First-principles data

[r²SCAN shifted to the HSE06 gap] Ba2NbO3N [Cmcm]: refractive index at 589 nm (along a) = 2.31, refractive index at 589 nm (along b) = 2.53, refractive index at 589 nm (along c) = 2.39
[r²SCAN+rVV10] C12H30I4N2 [C2/m]: mean electron effective mass = 8.80 electron masses